Calculated properties

Within r²SCAN+rVV10, the etch step (*Ge)GeBr3 + F(g) → *Ge• + GeBr3F(g) (F• breaking the last Ge-Ge back bond; once the site has reacted with 2 Br2) on Ge(100)-(2×1) slab fully Br-capped at the dimers, one Br per dimer atom (cell area 1.28 nm²) (remark: includes the strain of a crowded layer) is found to have a zero-point correction to the activation barrier from the adsorbed state of 0.00 eV, a difference in zero-point vibrational energy between the transition state and the separated reactants of 0.02 eV and a zero-point correction to the adsorption energy before reaction of 0.03 eV.
Within RPBE//rev-vdW-DF2, the decomposition CHCHCHCHC* → CHCHC* + C2H2* on Si/Ti-terminated C54-structured TiSi2(131) (axes a < b < c) (remark: the barrier may be too low, as DFT didn't follow the whole path) is found to have an activation barrier relative to the adsorbed reactant of 1.31 eV.
Within DFT-r2SCAN, (111) cleavage with P replacing Rh atoms at the fracture plane in elemental rhodium [Fm-3m, no. 225] (1 P per 4 primitive in-plane unit cells (planar density 4.0 × 10¹⁴ cm⁻²), electrically neutral cell, fracture plane between layers 2.19 Å apart, P inside the crystal before fracture) is found to have a Bader charge on P of 0.06 e, a shortest P-Rh interatomic distance of 2.333 angstrom and an expansion perpendicular to the sheet of 0.00 angstrom.
F on O's site next to N on O's site in monoclinic ZrO2 [P21/c] (charge -1, spin 1/2, on the O site with 4 Zr at a mean 2.21 Å and the O site with 3 Zr at a mean 2.09 Å, about C1 symmetry, nucleus: Zr with 7 O at 2.06 to 2.30 Å, 5.7 Å from the atom with the most spin) was studied in r²SCAN on HSE06 geometries (remark: not checked against measurements), where its ⁹¹Zr nuclear quadrupole coupling constant (NQCC) equals -23.8 MHz.
Au on Mg's site in MgO [Fm-3m] (net spin 1 μB at charge +2 and 2 μB at charge +1) was studied in HISS (remark: the spin is unsure), where its generalised configuration coordinate offset ΔQ between the +2 and +1 charge states equals 1.57 amu^½ Å and its maximum atomic displacement between charge states +2 and +1 equals 0.16 angstrom.
HBr adsorbed on fluorinated wurtzite ZnO(0001), with 5.6 bridging F per nm² (coverage 0.92 per nm², reacted: split into Br (on Zn) and H (on O), 1 Br-H bond opened) was studied in r²SCAN+rVV10 (remark: not checked against measurements; the slab has an unscreened polarization field), where its E_ads for reactive adsorption from the gas phase (negative if exothermic) equals -1.69 eV.
Decohesion between adjacent (211) planes in titanium(IV) carbide [Fm-3m, no. 225] (cleavage through an atomic plane whose atoms are split between the two surfaces, C-terminated on one side and Ti-terminated on the other) was studied in DFT-r2SCAN (remark: r2SCAN probably overstates the clean faces' magnetism; this cut was chosen for its relaxed work, and a flat one may break fewer bonds), where its unrelaxed separation energy at an opening displacement of 1.05 Å equals 5.392 J m⁻², its unrelaxed separation energy at an opening displacement of 1.4 Å equals 7.114 J m⁻², its unrelaxed separation energy at an opening displacement of 1.9 Å equals 8.715 J m⁻², its unrelaxed separation energy at an opening displacement of 2.6 Å equals 9.662 J m⁻², its unrelaxed separation energy at an opening displacement of 3.6 Å equals 10.032 J m⁻² and its ideal work of separation (rigid, fully separated) equals 10.277 J m⁻².
Zn at an interstitial site (Zn_i) in zinc blende aluminium antimonide (N_defect = 1E+20 cm-3, zero defect charge) was studied in PBEsol (partly with r²SCAN force constants) + T-matrix and Boltzmann transport (remark: the same calculation in r2SCAN missed its lab check), where its phonon thermal conductivity at 300 K including only the defect's force-constant perturbation and not its mass equals 23.4 W/m-K.
One impact of a neutral 25 eV Ne atom on Si(100)-(2×1) with Cl-saturated dimers (1 Cl on each dimer Si) (normal incidence, impact parameter 1.91 Å to Si (1.2 Å below the top) and 0.14 Å to another Si (2.5 Å below the top), slab at 0 K) was studied in r²SCAN molecular dynamics (remark: the slab is thin for this impact; one trajectory, not a mean), where its maximum depth d_max of Ne below the topmost host atom (negative above it) equals 1.50 angstrom.
the aqueous [WOCl(OH)3(H2O)]⁻ ion (distorted octahedral, S = 1/2) was studied in ωB97M-V/SMD//B3LYP-D4 with no outer waters, where its IAO charge on W equals 1.80 e, its partial charge of the coordinated chlorine atom in the intrinsic atomic orbital basis equals -0.60 e, its mean q_IAO per OH ligand equals -0.52 e, its intrinsic atomic orbital (IAO) partial charge of the oxo ligand equals -0.73 e, its q_IAO(H2O ligand) equals 0.09 e and its max q_IAO(H) equals 0.422 e.
Within r²SCAN+rVV10, layered hexagonal (held flat) AlN with Ca on 16.7% of the cation sites and Ge on 16.7% of the cation sites (stress-free, one quasi-random Al32Ca8Ge8N48 cell) (remark: not checked against measurements) is found to have an a lattice parameter of 3.400 angstrom and a c of 4.341 angstrom.
Within PBEsol ΔSCF on r²SCAN+rVV10 geometries, a surface N atom (bonded to 3 Si, and to Ta of the adsorbate; level with the adsorbate-free surface's top heavy atom) beside intact adsorbed Ta(NtBu)(NEt2)3 on bare β-Si3N4(0001) (coverage 0.67 per nm²) (remark: its lab check passed, but had no case like this; the surface is metastable, as it has a lower form) is found to have a N 1s core-level binding energy (CLBE, from the surface's pre-adsorption vacuum level, aligned to one measured peak) of 403.49 eV and a N 1s chemical shift referenced to the substrate's own N 1s line of 0.67 eV.
An O atom (bonded to 1 Ga and 2 Zn; 2.42 Å from the defect) at an O vacancy (charge +2; the missing O was bonded to 2 Ga and 1 Zn; nearest metals Zn at 1.8 Å, Ga at 2.0 Å, Ga at 2.4 Å, Ga at 3.0 Å and Zn at 3.2 Å) in a-GaZnO (Ga:Zn = 1:1) was studied in LAK on r²SCAN geometries (remark: such values missed their lab check; a learned potential made the glass), where its oxygen-17 quadrupolar coupling C_Q equals 4.77 MHz.
Within r²SCAN-D4//ωB97X-D3(BJ), the reactant complex of the gas-phase abstraction Cu(Me-amd) + NH2 → Cu(CH3NC(CH3)NCH2) + NH3 (doublet; Me-amd: N,N'-dimethylacetamidinate) (remark: not checked against measurements) is found to have an enthalpy minus the summed enthalpies of the isolated reactants, all at 298 K of -270.9 kJ/mol.
Within BEEF-vdW on rev-vdW-DF2 geometries, an ordered monolayer of the phosphonic acid C10H6F17O3P (R-PO(OH)2 → RPO3* + H2, R = 1H,1H,2H,2H-perfluorodecyl) on bare NiAl(110) (2.47 molecules per nm², 2 per cell) (remark: not checked against measurements) is found to have an energy change per molecule on reaction of the gas with the uncoated surface (negative if energy is released) of -2.62 eV and a bare-surface work function Φ_0 of 4.89 eV.
Within HSE06-D3(BJ)//r²SCAN+rVV10 with a CCSD(T) cluster correction, the reaction O-BBr2* + H2O → O-BBr(OH)* + HBr (co-reactant's ligand exchange; following O-H* + BBr3 → O-BBr2* + HBr; the grafted B is bonded to one O of the surface) on (101) surface of α-cristobalite SiO2 with 4.9 Q³ silanols per nm² (simulation cell of area 1.63 nm²) (remark: not checked against measurements) is found to have an adsorption energy E_ads of the reactant (negative = exothermic) of -1.06 eV, an E_rxn (non-interacting reactants to non-interacting products) of -0.56 eV, a reaction energy ΔE from non-interacting reactants to adsorbed products, desorption not included of -0.90 eV and a desorption energy E_des of the gaseous product of 0.34 eV.
An ordered monolayer of the thiol C12H23F3S (R-SH → RS* + H*, R = 12,12,12-trifluorododecyl, H* on a surface anion) on bare GaN(10-10) (4.06 molecules per nm², 2 per cell) was studied in optB88-vdW on rev-vdW-DF2 geometries (remark: not checked against measurements), where its energy change per molecule on reaction of the gas with the uncoated surface (negative if energy is released) equals -4.18 eV.
Within LAK on r²SCAN geometries, an O atom (bonded to 1 In and 2 Ga; 3.31 Å from the defect) at interstitial H (charge -1; as a hydroxyl; nearest metals Ga at 2.5 Å, In at 2.6 Å, In at 2.6 Å, Ga at 2.6 Å and In at 3.1 Å) in amorphous indium gallium zinc oxide with an atomic ratio of In:Ga:Zn = 3:1:1 (remark: such values missed their lab check; a learned potential made the glass; metals trap two of the electrons, and in HSE06 such forms are almost never as stable as charge +1) is found to have an oxygen-17 quadrupolar coupling C_Q of 4.83 MHz.
A P dopant on a Mg site (P_Mg) in ordered Mg0.25Zn0.75Se [P-43m, no. 215] (ordered compound, μ_i set to the pure elements) was studied in rev-vdW-DF2 with HSE06 band edges (remark: not checked against measurements), where its formation energy (E_F = E_g/2) equals 4.06 eV and its energetically most favorable charge state, Fermi level halfway between VBM and CBM equals 1 e.
Within DFT-r2SCAN, an O atom (bonded to 4 Zn; to 5 Zn without the defect; 3.67 Å from the defect) at interstitial H (charge +1; as a hydroxyl; nearest metals Zn at 2.5 Å, Zn at 2.5 Å, Zn at 2.5 Å, Zn at 2.8 Å and Zn at 2.8 Å) in a-GaZnO (Ga:Zn = 1:2) (remark: not checked against measurements; a learned potential made the glass; without the cell's charged background, about 0.2 eV higher per unit of positive charge; with the core hole its sign may differ) is found to have an O 1s binding energy shift without final-state effects, relative to the O average in the defect-free film of 0.07 eV and an initial-state chemical shift of the O 1s XPS binding energy from the same atom's defect-free value of -0.19 eV.
Within LAK on r²SCAN geometries, cubic In2O3 (space group Ia-3) in which Sb replaces 1.56% of the In atoms (4.8×10²⁰ cm⁻³) (periodic supercell, dopant charge state q = 0, site next to 6 O, undoped r2SCAN cell parameters, SOC not included) (remark: not checked against measurements; the Fermi level is uncertain) is found to have an E_F relative to the CB edge of 1.152 eV.
an intermediate of the gas-phase ligand exchange Ru(EtCp)(dmpd) + AlCl3 → Ru(dmpd)Cl + Al(EtCp)Cl2 (singlet, with both the old and the new bonds; dmpd: 2,4-dimethylpentadienyl) was studied in ωB97X-D3(BJ), where its ΔS(298 K, 1 bar) relative to separated reactants equals -188.2 J/(mol K), its length of the extra ruthenium-chlorine bond connecting the two reaction partners equals 2.60 angstrom, its Mayer bond order (MBO) of the additional Ru–Cl bond linking the reactants equals 0.38 and its Σq_Hirshfeld (atoms of reactant 1) equals 0.17 e.
CH3OH on the hfac-covered Ru(0001) surface (1.3 hfac nm⁻²) (1.59 nm² cell, hfac: hexafluoroacetylacetonate) was studied in r²SCAN+rVV10//rev-vdW-DF2 (remark: the same calculation in rev-vdW-DF2 missed its lab check on clean surfaces; the clean surface's cell may differ in width), where its coverage-induced change in adsorption energy from the clean surface (positive if weaker) equals -0.43 eV.
Within transition-state theory on PBEsol with r²SCAN+rVV10's prefactor, an isolated Hf adatom at the B-type step (triangular microfacet) on Ag(111) (remark: the same calculation in r2SCAN+rVV10 missed its lab check on barriers; the adatom is metastable, as it's lower once it enters or rearranges the surface) is found to have a periphery-diffusion hopping rate per path along the foot of the step at 25 °C of 2e+06 s⁻¹, a periphery-diffusion hopping rate per path along the foot of the step at 100 °C of 3.1e+07 s⁻¹, a periphery-diffusion hopping rate per path along the foot of the step at 250 °C of 7.1e+08 s⁻¹ and a periphery-diffusion hopping rate per path along the foot of the step at 400 °C of 4e+09 s⁻¹.